Calculated properties

* wurtzite GaN, Li–Si complex (LiGa–SiGa), charge +1, spin 1, about C1 symmetry, nucleus: Ga with 4 N at 1.93 to 1.98 Å, 1.94 Å from the atom with the most spin: DD-PBE0 on HSE06 geometries quadrupole coupling eQVzz/h of ⁶⁹Ga -11.2 MHz, net spin on the atom (in its Voronoi cell) -0.004 electrons
* monoclinic Ga₂O₃, Zn–H complex (Zn_Ga–Hᵢ), charge +1, spin 1/2, on the Ga site with 4 O at a mean 1.84 Å, about C1 symmetry, nucleus: Ga with 4 O at 1.82 to 1.87 Å, 3.25 Å from the atom with the most spin: PBEsol on HSE06 geometries quadrupole coupling eQVzz/h of ⁶⁹Ga 19.4 MHz, net spin on the atom (in its Voronoi cell) -0.001 electrons